Computed values

C54H58Ge2 [P-1] by rVV10 → calculated density 1.343 g/cm^3, mean NN distance 1.160 Å, lattice parameter a 8.923 Å, b-axis lattice constant 9.649 Å, lattice parameter c 13.47 Å, average Ge-site bond length (4 nearest neighbors) 1.983 Å
CaGa2SSe3 [P1] by hybrid DFT (HSE06) → calculated density 4.027 g/cm^3, mean NN distance 2.403 Å, lattice parameter a 6.318 Å, b-axis lattice constant 6.296 Å, lattice parameter c 6.373 Å, average Ca-site bond length (4 nearest neighbors) 2.921 Å
CuScBrI3 [P1] by r2SCAN+rVV10 → calculated density 4.340 g/cm^3, mean NN distance 2.543 Å, lattice parameter a 5.934 Å, b-axis lattice constant 6.188 Å, lattice parameter c 7.306 Å, average Cu-site bond length (2 nearest neighbors) 2.539 Å
NiTaF6 [P4/mmm], ordered P4/mmm structure with 67% unlike-atom pairs by DFT-PBEsol → calculated density 4.538 g/cm^3, mean NN distance 1.945 Å
Ag2Cu4Pd3Sn3 [P3m1] by DFT-PBEsol → calculated density 10.21 g/cm^3, mean NN distance 2.647 Å, lattice parameter a 4.448 Å, lattice parameter c 10.88 Å, average Pd-site bond length (14 nearest neighbors) 2.917 Å
ordered HgSe0.5Te0.5 [I212121] by DFT (r2SCAN) → calculated density 7.769 g/cm^3, mean NN distance 2.715 Å, lattice parameter a 6.379 Å, b-axis lattice constant 6.400 Å, lattice parameter c 25.46 Å
Ta3Mn2Pd [P4/mmm] by DFT-PBEsol → calculated density 14.36 g/cm^3, mean NN distance 2.638 Å, lattice parameter a 2.949 Å, lattice parameter c 10.09 Å, average Ta-site bond length (first coordination sphere) 2.803 Å
ordered ScP0.5As0.5 [P63/mmc] by DFT (r2SCAN) → calculated density 4.079 g/cm^3, mean NN distance 2.688 Å, lattice parameter a 3.804 Å, lattice parameter c 12.72 Å, average As-site bond length (6 nearest neighbors) 2.762 Å
MgSc2Te4 [R-3m] by r2SCAN+D3(BJ) → calculated density 5.148 g/cm^3, mean NN distance 2.875 Å, lattice parameter a 4.140 Å, lattice parameter c 40.72 Å, average Sc-site bond length (6 nearest neighbors) 2.947 Å
rutile-type zirconia by hybrid DFT (HSE06) → calculated density 5.340 g/cm^3, mean NN distance 2.101 Å, lattice parameter a 4.857 Å, lattice parameter c 3.249 Å, minimum distance from Zr to any other atom 2.101 Å [expt.: ZrO2 (monoclinic, P21/c): density = 5.83 g/cm³]
Mg2ZrGeO6 [R3] by DFT (r2SCAN) → calculated density 4.878 g/cm^3, mean NN distance 1.951 Å, lattice parameter a 5.133 Å, lattice parameter c 13.81 Å, average Ge-site bond length (6 nearest neighbors) 1.924 Å
ZnBAsO5 [P3121] by hybrid DFT (HSE06) → calculated density 4.639 g/cm^3, mean NN distance 1.609 Å, lattice parameter a 6.372 Å, lattice parameter c 7.056 Å, average Zn-site bond length (10 nearest neighbors) 2.535 Å
Cd4ZnS4Te [Imm2] by DFT-PBEsol → calculated density 5.068 g/cm^3, mean NN distance 2.508 Å, lattice parameter a 4.154 Å, b-axis lattice constant 4.155 Å, lattice parameter c 29.27 Å, average Zn-site bond length (4 nearest neighbors) 2.379 Å
CCl2Se4 [Pna21] by HSE06+D3 → calculated density 3.484 g/cm^3, mean NN distance 2.067 Å, lattice parameter a 20.79 Å, b-axis lattice constant 4.398 Å, lattice parameter c 8.313 Å, average Cl-site bond length (first coordination sphere) 2.388 Å
ordered ZnS0.25Se0.75 [Pmn21] by DFT (r2SCAN) → calculated density 5.027 g/cm^3, mean NN distance 2.381 Å, lattice parameter a 7.898 Å, b-axis lattice constant 6.843 Å, lattice parameter c 6.485 Å, average Zn-site bond length (4 nearest neighbors) 2.424 Å
AgCu4AuSn2 [Pmm2] by DFT (r2SCAN) → calculated density 10.52 g/cm^3, mean NN distance 2.709 Å, lattice parameter a 4.411 Å, b-axis lattice constant 5.863 Å, lattice parameter c 4.861 Å, average Au-site bond length (12 nearest neighbors) 2.829 Å